Calculated properties

breakup of surface-bound SiBr2I into surface-bound SiBr2 and I fragments on (021)-oriented, Si-terminated C49 TiSi2 (crystal axes chosen so that a < c < b) by harmonic transition-state theory on rev-vdW-DF2 (remark: this method missed its lab check on barriers; a lower path, on which other bonds change too, may exist; the barrier may be far too high, as the path may not begin at the reactant's lowest pose) => 300 °C reverse rate constant per site at unit coverages, log10(k/s⁻¹) 3.5